Formula  Space group  System  Functional  Remark  Result
O migration along the fcc Al Σ11 (113)[1-10] symmetric tilt GB  -  -  GGA-PBEsol  the same calculation in r2SCAN missed its lab check  solute segregation energy from the preferred site in bulk aluminum (negative for binding) -0.08 eV
gas-phase dissociative electron attachment e⁻ + AsMe2(NEt2) → AsMe2⁻ + NEt2  -  -  CCSD(T)//ωB97X-D3(BJ)  not checked against measurements  thermodynamic threshold (T = 0 K) 1.75 eV
ordered Ga0.875Al0.125As  F-43m  Na substitutional on Ga, ordered alloy, 24g, As×4 at 2.46 Å on average  DD-RSH-CAM  a lower state may be missing; spin-orbit coupling matters here, and is left out; may be too deep  charge-state transition level (0/-1) referenced to the VBM 0.37 eV; charge-state transition level (0/-1) under the CBM 1.34 eV
hydroxyl-terminated wurtzite ZnO(0001) with bridging OH at a surface density of 5.6 nm⁻²  -  C atom (bonded to 3 H and Si; one of 3 alike) of intact adsorbed SiMe3(NMe2), 0.92 nm⁻² coverage  r2SCAN on r2SCAN+rVV10 geometries  the slab has an unscreened polarization field; a bond of the surface opens  ground-state Bader charge of C -0.80 e; C Bader charge (core-hole state, incl. hole charge) -1.42 e; extra electrons in the adsorbate's Bader volumes with the core hole relative to the ground state (overestimate of charge transfer) 0.11; difference between the highest and lowest initial-state C 1s shifts of like atoms 0.09 eV
self-trapped holes (a peroxide at charge +2) in amorphous In-Zn oxide (In:Zn = 5:1)  -  on atoms within a few Å of an O site at the top of the valence band, originally bonded to Zn at 1.94 Å, In at 2.08 Å, In at 2.11 Å, Zn at 2.18 Å, Fermi level at the conduction band minimum, against the perfect film  r²SCAN  a learned potential made the glass; not checked against measurements, and a related check on crystals missed; one site in one model  defect formation energy E^f[X^q] for q = +2 0.68 eV
rutile TiO2  P42/mnm  Tc on Ti's site, charge +1, spin 1, about C2 symmetry, nucleus: O with 1 Tc at 1.90 Å and 2 Ti at 2.03 to 2.07 Å, 1.9 Å from the atom with the most spin, mean of 2 alike  HSE  -  ¹⁷O principal hyperfine coupling constant (smallest in magnitude) 4.06 MHz; principal component of A(¹⁷O) with the second-largest magnitude 10.4 MHz; largest-magnitude principal value of the ¹⁷O hyperfine tensor -11.3 MHz; core-polarisation term of the isotropic ¹⁷O HFCC 1.17 MHz
bare a-HfO2 slab  -  ligand transfer O* + Htfac → O-H* + tfac* (tfac = trifluoroacetylacetonate), which hands tfac to a top Hf atom (originally bonded to 5 O), cell area 1.19 nm²  ωB97M-V//r2SCAN+rVV10  not checked against measurements; one patch of a glass that a learned potential made  E_ads of the reactant prior to reaction (more negative = stronger binding) -1.85 eV; ΔE from the separated reactants to the product -3.38 eV
bond-breaking attack by aqueous HF, with H3O⁺ present, on the Zr–O bond of the Zr-silicate model cluster Zr(OSiH3)2(OH)–OSiH3  -  via initial addition of the incoming ligand to the metal, 1 M etchant as a preformed complex, 3 added explicit waters  ωB97M-V/SMD//B3LYP-D4  this method missed its lab check; includes the metal's uptake of water; the metal may hold too few waters; forms with a further bridge, which can be much lower, were left out  ΔG(separated reactants → reactant complex) at 25 °C -66.1 kJ/mol; first transition-state free energy referenced to the reactants at infinite separation (zirconium–fluorine bond formation, 25 °C) -37.2 kJ/mol; ΔG for forming the first intermediate, with the bond unbroken and a new non-water ligand on the metal, from the separate reactants at 25 °C -42.6 kJ/mol; ΔG(separated reactants → TS2) at 25 °C with 2 H transfers in TS2 -38.6 kJ/mol; Gibbs free energy of the second intermediate (bond intact, new non-water ligand on the metal) relative to the separated reactants at 25 °C -84.6 kJ/mol; ΔG of INT3 vs. separated reactants (bond intact, new ligand other than H2O on the metal, 25 °C) -82.3 kJ/mol
clean (110) face of GaSb  -  reaction Zn(C2H5)2(g) → ZnC2H5* + C2H5* (dissociative adsorption; ZnC2H5 goes to the Sb atom and C2H5 to the Ga atom) at two bonded surface atoms (bare Ga and bare Sb), surface supercell of 1.58 nm²  RPBE//r2SCAN+rVV10  r2SCAN+rVV10 missed its lab check on barriers  forward reaction barrier from the adsorbed state 0.23 eV; apparent barrier referenced to separated reactants 0.55 eV; reverse activation barrier Ea(rev) 0.76 eV; overall activation energy, largest rise from any state to a later one 0.55 eV
non-crystalline In–Ga–Zn oxide with [In]:[Ga]:[Zn] = 1:3:6  -  mean spectrum of 8 random O atoms, pristine, quenched model 8, 1 eV broadening, energies calibrated against the measured ZnO peak  r2SCAN with half a core hole  such values missed their lab check; a learned potential made the glass  O K-edge onset energy (σ = 0.25 Mb) 532.12 eV; intensity-weighted mean energy of the O K-edge absorption (528–548 eV) 538.87 eV; energy of the absorption maximum in the single-peaked O K-edge spectrum 537.4 eV
beta-Si3N4  -  Si-on-N antisite neighboring a Ti substitutional on Si, charge +3, spin 1, on the N site with 3 Si at a mean 1.74 Å, about Cs symmetry, nucleus: Ti with 6 N at 2.47 to 2.61 Å and 3 Si at 2.71 to 2.80 Å, part of the defect and with the most spin  DD-PBE0 on HSE06 geometries  not checked against measurements  e²qQ/h of ⁴⁷Ti 20.7 MHz
a Ga dangling bond (backed by three N) with added SH near the interface of SiO2 on the polar faces of Al0.25Ga0.75N  -  0.6 Å into the Al0.25Ga0.75N from interface 1, the metal face, (0001), of Al0.25Ga0.75N against SiO2  HSE  one site in one model; a lower structure may be missing; the passivant also bonds to other atoms; the passivant doesn't stay bonded at the defect; the defect moves or rebonds away from this site; its depth differs with its charge; this method missed its lab check  (+2/+1) charge transition level above the VBM of Al0.25Ga0.75N 1.09 eV
amorphous In-Ga oxide (In:Ga = 1:1)  -  In atom (neighbours O at 2.10, 2.12, 2.18, 2.24, 2.26 and 2.44 Å; nearest metal Ga at 3.06 Å; 4.8 Å from the defect) at an O vacancy with one H 3.2 Å away (charge 0; as H on metal; the missing O was bonded to 1 In and 2 Ga; the metals nearest to the vacant site are In at 1.6 Å, Ga at 2.0 Å, Ga at 2.7 Å, Ga at 3.5 Å and In at 3.7 Å)  LAK on r2SCAN geometries  a learned potential made the glass; this form is never the stable one in HSE06  s-projected atomic spin population (PAW sphere) 0.002 electrons; p-projected spin density integrated over the atomic PAW sphere 0.001 electrons; d spin density integrated over the atom's PAW sphere 0.001 electrons
alpha-cristobalite SiO2 (101) surface carrying 4.9 × 10¹⁴ single silanols/cm²  -  band of the O-H stretch of hydrogen-bonded OH bonded to Si (the lower in wavenumber of 2 such; one mode per cell) at the reacting site after the step Mg-O-H* + Hf(NMe2)4 → Mg-O-Hf(NMe2)3* + HNMe2 (earlier: MgCp2 binds at O-H and loses Cp as CpH, then H2O replaces the grafted group's Cp with OH, releasing CpH), simulation cell of 1.6 nm²  r2SCAN+rVV10  not checked against measurements; the product may have lower forms  IR intensity per cell from the dynamic dipole normal to the surface 990 km/mol
zircon-type HfSiO4  -  Y substitutional on Hf neighboring an Y substitutional on Hf, charge 0, spin 1, about C2h symmetry, nucleus: O with 1 Si at 1.60 Å and 2 Hf at 2.13 to 2.29 Å, 2.67 Å from the atom with the most spin, mean of 4 alike  HSE  -  ¹⁷O hyperfine coupling (Axx + Ayy + Azz)/3 -1.32 MHz; anisotropic part b of the ¹⁷O hyperfine interaction (A∥ = a_iso + 2b) -4.19 MHz; integrated spin magnetization in the atom's Voronoi volume 0.045 electrons; s-projected spin magnetization within the atom's PAW sphere 0.001 electrons; p-projected spin magnetization within the atom's PAW sphere 0.041 electrons
amorphous oxide of In and Ga in the atomic ratio 1:2  -  Ga atom (bonded to 4 O; 2.62 Å from the defect) at interstitial H (charge -1; as H on metal; nearest metals In at 1.8 Å, Ga at 1.9 Å, Ga at 2.6 Å, In at 2.7 Å and Ga at 3.2 Å)  LAK on r2SCAN geometries  such values missed their lab check; a learned potential made the glass; usually not the lowest form at this charge  NQCC C_Q for Ga-71 21.7 MHz
solid Yb(hmds)2(tmeda)  -  molecular solid, C2/c, 2 f.u. per primitive cell  rev-vdW-DF2  this method missed its lab check on differences between like compounds; this functional's sublimation energies depend on the pseudopotentials  static sublimation energy without vibrational contributions 160.0 kJ/mol; molar enthalpy of sublimation at T = 298 K, taken as the electronic sublimation energy minus 2RT 155.1 kJ/mol; rigid-molecule static sublimation energy (in-crystal molecular geometry) 168.3 kJ/mol; single-molecule energy change on optimisation in vacuo from the solid-state geometry -8.3 kJ/mol
AlN(0001) slab with a mixed top termination of 75% Al–OH and 25% Al–H2O  -  surface O atom (bonded to H and Al, and to Zr of the adsorbate; donating an H bond to O; level with the adsorbate-free surface's top heavy atom; one of 3 alike) beside intact adsorbed ZrCl4, 1.00 nm⁻² coverage  r2SCAN ΔSCF on r2SCAN+rVV10 geometries  its lab check passed, but had no case like this; the slab has an unscreened polarization field; the surface is metastable, as it has a lower form; partly dissociated, with a bond stretched by over 18%; the slab's own field lowers the top's lines by roughly 0.55 eV against the substrate's; a bond of the surface opens  O 1s core-level binding energy (CLBE, from the surface's pre-adsorption vacuum level, aligned to one measured peak) 536.49 eV
the reaction HCl* → Cl* + H* on Ni/Si-terminated NiSi(111) precovered with 6.9 Cl per nm²  -  1.16 nm² cell  r2SCAN+rVV10//rev-vdW-DF2  not checked against measurements; the layer rearranges into a higher form than its reference, and a lower one may exist  reaction energy for separately adsorbed reactants and products -0.59 eV
2H-MoS2  -  Se substitutional on S neighboring interstitial H, 2H stacking, cell parameters taken from experiment, defect charge -1  r²SCAN  such values missed their lab check, which had only other elements  mean initial-state Mo 3d binding energy shift of 2 atoms at 4.1 Å from the defect centre, relative to the pristine crystal -0.41 eV; mean initial-state S 2p binding energy shift of 2 atoms at 4.4 Å from the defect centre, relative to the pristine crystal -0.10 eV; initial-state chemical shift of the molybdenum 3d binding energy for one atom 4.9 Å from the centre of the defect, referenced to the perfect lattice -0.32 eV; initial-state chemical shift of the sulfur 2p binding energy for one atom 5.6 Å from the centre of the defect, referenced to the perfect lattice -0.38 eV; initial-state chemical shift of the molybdenum 3d binding energy for one atom 5.7 Å from the centre of the defect, referenced to the perfect lattice -0.90 eV; mean initial-state S 2p binding energy shift of 2 atoms at 5.8 Å from the defect centre, relative to the pristine crystal -0.39 eV
alpha-Al2O3  -  Y substitutional on Al neighboring a Zr substitutional on Al, charge -1, spin 1, about C1 symmetry, nucleus: O with 2 Al at 1.73 to 1.81 Å, 1 Y at 2.10 Å and 1 Zr at 2.14 Å, 2.14 Å from the atom with the most spin  HSE  -  ¹⁷O principal hyperfine coupling constant (smallest in magnitude) 0.81 MHz; principal component of A(¹⁷O) with the second-largest magnitude 2.63 MHz; largest-magnitude principal value of the ¹⁷O hyperfine tensor 6.30 MHz; core-polarisation term of the isotropic ¹⁷O HFCC 0.42 MHz
wurtzite BeO  -  interstitial As, q = +3  GGA-PBEsol  -  on-site force constant of As along the softest direction 25.9 eV/Å²; intermediate principal on-site spring constant k_mid of arsenic 26.3 eV/Å²; on-site spring constant k_max of arsenic in the direction of greatest stiffness 34.9 eV/Å²
Ti  P6_3/mmc  interstitial Ir  RPBE on r2SCAN geometries  not checked against measurements  dissolution energy of Ir, referenced to bulk Ir 0.41 eV
ZrB2  P6/mmm  vacancy-assisted Bi migration, substituting for Zr, as a complex with a vacant Zr site  PBEsol on r2SCAN geometries  not checked against measurements; an upper bound; activation energies built on it missed their lab check  barrier to migration parallel to the (001) plane 5.50 eV; upper bound on the 3D migration barrier 8.55 eV; highest saddle-point energy for solute jumps, relative to the most stable solute–vacancy pair 1.21 eV